Calculations on hexagonal VTaCN in P-6m2 with HSE06 hybrid DFT (remark: doubtful: it includes the strain energy of another functional's geometry) yield a formation energy per atom of -0.73 eV per atom.
With r2SCAN+D3(BJ), we obtain for trigonal BaVZnF6 in P312 a formation energy per atom of -3.25 eV per atom.
Calculations on tetragonal BaSr2CaPd in P4/mmm with AM05 yield a formation energy per atom of -0.22 eV per atom.
Calculations on Hf2PdAl3 in R-3m with HSE06 hybrid DFT (remark: doubtful: it includes the strain energy of another functional's geometry) yield a formation energy per atom of -0.71 eV per atom.
With DFT (PBEsol), we obtain for monoclinic Mg6S5Se in C2/m a formation energy per atom of -1.45 eV per atom.
With r2SCAN meta-GGA, we obtain for cubic Ra2MgSeO6 in Fm-3m a formation energy per atom of -2.10 eV per atom.
Calculations on hexagonal KLiSe in P-6m2 with r2SCAN meta-GGA yield a formation energy per atom of -1.35 eV per atom.
Calculations on monoclinic LaCuGa in C2/m with DFT (PBEsol) yield a formation energy per atom of -0.44 eV per atom.